Computed values

r²SCAN gives monoclinic RhCoAs₂ (P2₁/m, monoclinic) a volume of 14 A^3/atom. GGA-PBEsol gives cubic OsLaRa₂O₆ (Fm3̄m, cubic) a DOS near EF (about ±0.2 eV) of 0.261 states/eV per atom, a spin polarization near the Fermi level of 51.23 % and a max. atomic spin moment ms of 1.869 μB. BLYP gives tetragonal HfPb₂O₄ (I4/mmm, tetragonal) a volume of 17 A^3/atom. N12 predicts that Ta4MoTe10 (R3m) has a DOS near EF (about ±0.4 eV) of 0.595 states/eV per atom. HSE predicts that monoclinic GeAl₂S₄ (C2/m, monoclinic) has a calculated band gap Eg of 0.9 eV. PET-OMAD-S+D3(BJ) (machine-learned potential) gives orthorhombic ordered AlSb₀.₈₇₅As₀.₁₂₅ (Fmm2, orthorhombic) a formation energy from the elements of -0.1 eV per atom. r²SCAN gives V11Mo (Immm) a cell parameter a of 4.217 Å, a cell parameter along the b axis of 5.991 Å, a c lattice constant of 12.76 Å, a crystal density of 6.759 g/cm^3 and an average nearest-neighbor distance of 2.561 Å. optB88-vdW predicts that monoclinic WBi₂O₆ (C2/m, monoclinic) ([010] axis strained uniaxially by -3%) has a calculated band gap Eg of 2.0 eV. r2SCAN0 gives orthorhombic TaGa₂SbO₈ (Cmmm, orthorhombic) (at a pressure of 6 GPa) a calculated direct band gap of 4.814 eV. r²SCAN predicts that rhombohedral GaTi₃Mg₂O₈ (R3̄m, rhombohedral) has a calculated band gap Eg of 0.0 eV. GGA-PBEsol predicts that tetragonal GaAsS₄ (I4̄, tetragonal) has a calculated direct band gap of 1.939 eV. rev-vdW-DF2 predicts that trigonal VNbI₆ (P3̄1m, trigonal) has a DOS near EF (about ±0.2 eV) of 0.894 states/eV per atom, a spin polarization near the Fermi level of 5.41 % and a max. atomic spin moment ms of 2.166 μB. r²SCAN gives hexagonal Ni₂ZrGe (P6₃/mmc, hexagonal) (under biaxial strain of +2.4% in the (0001) plane, other dimensions fixed) a DOS near EF (about ±0.2 eV) of 0.675 states/eV per atom, a strain energy per atom of 20.90 meV per atom and a ⟨σ∥⟩ (tension positive) of 9.360 GPa. r²SCAN gives Ag2MgSiS4 (Pmn21) (on the lattice of Ag2CdSiS4) a conduction-band effective mass of 0.25 mₑ. HISS+SOC gives cubic Sn₃MgN₄ (Pm3̄m, cubic) a volume of 12 A^3/atom. r²SCAN predicts that orthorhombic Al₂Mn₃Ge (Cmmm, orthorhombic) has a volume of 13 A^3/atom.